| compound | symmetry | system | method | remark | result |
|---|---|---|---|---|---|
| Te-doped t-ZrO$_2$ (P42/nmc, 12.5% Te on cation sites) | - | fully relaxed, single Zr$_{28}$Te$_4$O$_{64}$ SQS | LDA | the same calculation in r2SCAN+rVV10 missed its lab check | energy above the polar orthorhombic phase (Pca2_1) 44.1 meV per formula unit |
| tetragonal (P42/nmc) HfO2 with Ba on 3.12% of the cation sites and compensating vacancies on 1.56% of the O sites | - | clamped to the polar phase's (111) plane at +1% biaxial strain, in its own lowest orientation, one quasi-random Hf31BaO63 cell | r2SCAN+rVV10 | the tetragonal cell is distorted, and is tetragonal only on average | Q$_{Bader}$(Ba), mean 1.54 e; Q$_{Bader}$(Hf), mean 2.73 e; Q$_{Bader}$(O), mean -1.37 e |
| diamond cubic silicon | Fd$\bar{3}$m | $\mathrm{Fe_{i}}$–$\mathrm{H_{i}}$, net magnetization 2 μB (q = +1), 3 μB (q = 0), metastable geometry for q = 0 | DD-r2SCAN + one-dimensional multiphonon theory with HSE06 coupling | one vibration describes it poorly; the carrier changes its orbital on the way; from an extrapolated curve; near or past the s-wave limit, so it only shows fast capture; such values missed their lab check badly, and real capture can be far faster | direct MPE electron capture cross section at 300 K (initial charge +1) 2.6e-13 cm² |
| rutile tin dioxide | - | point defect $\mathrm{Fe_{Sn}}$, charge -1, spin 5/2, about D2h symmetry, nucleus: Sn with 6 O at 2.03 to 2.08 Å, 3.69 Å from the atom with the most spin, mean of 8 alike | DD-PBE0 on HSE06 geometries | the isotropic part lacks core polarization | ¹¹⁹Sn isotropic hyperfine parameter -11.5 MHz; ¹¹⁹Sn dipolar hyperfine coupling T (A∥ = a$_{iso}$ + 2T) -1.21 MHz |
| amorphous InGaZnO4 | - | O atom (neighbours Zn at 1.94 Å (which has 4 O), Zn at 2.00 Å (5 O), Zn at 2.03 Å (5 O), In at 2.29 Å (6 O); 3.51 Å from the defect) at an O vacancy holding one H (charge -1; as H on metal; the missing O was bonded to 1 In, 1 Ga and 1 Zn; nearest metals Ga at 1.8 Å, Zn at 2.1 Å, In at 2.6 Å, Zn at 2.7 Å and Zn at 3.3 Å) | LAK ΔSCF on r2SCAN geometries | not checked against measurements; a learned potential made the glass; it may ionize in a larger cell; metals trap two of the electrons, and in HSE06 such forms are almost never as stable as charge +1; includes a lasting rearrangement of the glass; without the cell's charged background, about 0.2 eV higher per unit of positive charge | O 1s XPS binding energy shift vs. the mean over O atoms in the defect-free film -1.32 eV |
| Mg and Ta co-doped wurtzite GaN (25% and 12.5% of cation sites, respectively) | - | fully relaxed, single Ga$_{30}$Mg$_{12}$Ta$_6$N$_{48}$ SQS | r2SCAN+rVV10 | - | V per cation 24.00 Å³; unit-cell c/a ratio 1.601; average internal cell parameter u, in units of c 0.3808 |
| gas-phase dissociation SiMe2(OH)2 → SiMe2(OH) + OH | - | - | r2SCAN-D4//ωB97X-D3(BJ) | not checked against measurements | bond dissociation energy at 0 K 5.50 eV |
| fluorinated α-Al$_2$O$_3$(0001) (15.3 bridging F/nm²) | - | surface Al atom (bonded to 2 F and 3 O, and to Si of the adsorbate; 0.7 Å below the adsorbate-free surface's top heavy atom) beside reacted SiH2 (turned into FH2Si (with F from the slab, on Al)), adsorbate coverage of 0.73 per nm² | HSE06 ΔSCF on r2SCAN+rVV10 geometries | its lab check passed, but had no case like this; other products may be lower | Al 2p3/2 BE shift from the substrate signal -0.41 eV |